Calculated properties

SbPSSe2 (space group Cm) by CAM-B3LYP (remark: doubtful: it includes the strain energy of another functional's geometry) -> alloy formation enthalpy from the C2/m parent compounds P2SSe2 and Sb2SSe2 40.81 meV/atom
Sb3PS2Se4 (space group Cm) by LDA (remark: doubtful: the cell and its end members may not have kept one structure) -> alloy formation enthalpy from the C2/m parent compounds P2SSe2 and Sb2SSe2 17.32 meV/atom